Simulation summary

compound; space group; system; method; remark; result; expt.
ordered Hf0.25Zr0.25Ti0.5Si; P-1, no. 2; In-for-Si substitution (next to 1 Hf, 2 Si, 4 Ti and 2 Zr), 1 of 16 replaced; r2SCAN+D3(BJ)-ATM; doubtful: it includes the strain energy of another functional's geometry; substitution energy 1.91 eV; -
SnGe2SeTe2; Cm, no. 8; -; PBEsol; -; volume 26.2 Å³/atom; -
hexagonal diamond Si; P63/mmc; Ge substituting for Si, under -1.5% of biaxial strain in the (0001) plane, 1 in 36; PBEsol; -; "lattice constant a 3.769 Å; lattice constant c 6.372 Å; mean distance from the doped site to its 4 nearest neighbours 2.368 Å; change in volume per atom 0.134 %"; -
SrSe2; I4/mcm, no. 140; neutral missing Sr atom, supercell size: 24 atoms; PBEsol; -; "mean outward shift of the defect site's first shell of neighbours -0.001 Å; largest shift of a host atom 0.166 Å"; -
NiPt7; Fmmm, no. 69; close dopant pair; r²SCAN; doubtful; interaction energy of the pair (negative for attraction) -0.418 eV; -
HfTa2W3C6; Pm; -; SCAN; doubtful: it includes the strain energy of another functional's geometry; formation energy -0.23 eV/atom; -
Fe3GeC; Pm-3m, no. 221; -; MACE-MPA-0 (machine-learned potential); -; volume 10.9 Å³/atom; -
Ta2NbN3; P-6; neutral Ta vacancy (3-fold site), 36-atom cell, from the pure elements; r²SCAN; doubtful: it includes the strain energy of another functional's geometry; formation energy 5.03 eV; -
wurtzite CdS; P63mc; As substituting for S, 1 in 24; LDA; doubtful: it includes the strain energy of another functional's geometry; substitution energy 2.50 eV; -
Li3InGa; R3m, no. 160; neutral Li on the In site, supercell size: 35 atoms; vdW-DF-C09; -; density of states within about 0.4 eV of the Fermi level 0.220 states/eV per atom; -
MgTe; -; (11-20) surface slab, with a thickness of about 9 Å; PBE; -; electron affinity 3.16 eV; -
TaMoS3Se; P3m1, no. 156; -; rSCAN; doubtful; density of states within about 0.4 eV of the Fermi level 0.335 states/eV per atom; -
Hf2CN; R-3m, no. 166; neutral C on the N site, supercell size: 28 atoms; PW91; -; density of states within about 0.4 eV of the Fermi level 0.220 states/eV per atom; -
H4NBr; P-43m; (110) surface, 11.2 Å film; PBE0@PBE; -; calculated smallest direct gap 5.681 eV; -
HfSnS2Se2; Pm; -; LDA; -; bulk modulus 35 GPa; -
(100) Pb3Si2C surface; I-4m2, no. 119; film 4.1 angstroms in thickness; PW91; doubtful: it includes the strain energy of another functional's geometry; surface energy 0.52 J/m2; -
ordered Hf0.5Ti0.5O2; P-421m, no. 113; neutral interstitial H atom, supercell size: 24 atoms; LAK; doubtful; "net spin moment of the cell 1 μB; largest spin moment on one atom 0.373 μB"; -
WO3; Pm-3m, no. 221; neutral interstitial H atom, supercell size: 32 atoms; HSE03; -; "calculated widest gap near the Fermi level 0.682 eV; calculated gap between filled and empty levels 0.682 eV; net spin moment of the cell 0.999 μB; largest spin moment on one atom 0.389 μB"; undoped WO3 (P21/c): band gap 2.6 eV (bulk)
(100) Pd3Fe surface; Pmmn, no. 59; film 4.4 angstroms in thickness; PBE; -; work function 4.97 eV; -
ordered Sc0.75In0.25N; P2/c, no. 13; -; LDA; -; "calculated widest gap near the Fermi level 0.989 eV; calculated gap between filled and empty levels 0.989 eV"; -
RuNi; R-3m; neutral Ni vacancy, 32-atom cell, Ni-rich; SevenNet-0 (machine-learned potential); -; formation energy 1.42 eV; -
CdZn2O3; P3m1, no. 156; Ga-for-Cd substitution, 1 of 4 replaced; PBE+D3; doubtful: it includes the strain energy of another functional's geometry; substitution energy -1.98 eV; -
thortveitite-type Mg2As2O7; -; neutral interstitial H atom, supercell size: 33 atoms; r²SCAN; -; largest shift of a host atom 0.343 Å; -
ordered HfGe0.5Si0.5O4; C2/m, no. 12; -; PBEsol; -; calculated band gap 1.37 eV; -
ε-Ti2N; P42/mnm; (100) surface, 9.9 Å film; PBE; -; "mean distance to the nearest neighbour 2.055 Å; distance between the film's outermost nuclei 8.880 Å; shortest distance between two atoms 1.978 Å"; -
chalcopyrite CdGeAs2; I-42d; (110) surface, 4.2 Å film; PBEsol; -; electron affinity 4.38 eV; -
(10-10) α-BeO surface; -; film 4.7 angstroms in thickness; HSE06@PBE; -; electron affinity 1.19 eV; BeO (P63mc): electron affinity 1.5 eV
BaSnZr2O6; Pmm2; -; PBEsol; -; volume 14.6 Å³/atom; -
In3SbP2; I-4m2, no. 119; -; PBE; doubtful: the cell and its end members may not have kept one structure; energy of mixing from InSb and InP in the F-43m structure 44.14 meV/atom; -
rock-salt ScN; Fm-3m, no. 225; -; r²SCAN; -; "lattice constant a 4.510 Å; density 4.269 g/cm³; mean distance to the nearest neighbour 2.255 Å; mean distance from Sc to its 6 nearest neighbours 2.255 Å"; a = 4.502 Å (rocksalt), density 4.21 g/cm³ (cubic, theoretical (fully dense) density)
CdBe4Au3; R3, no. 146; -; r²SCAN; -; "lattice constant a 6.594 Å; lattice constant c 8.483 Å"; -
(001) ordered In0.5Ga0.5Bi surface; P-4m2, no. 115; film 9.6 angstroms in thickness; MACE-MPA-0 (machine-learned potential); -; surface energy 0.14 J/m2; -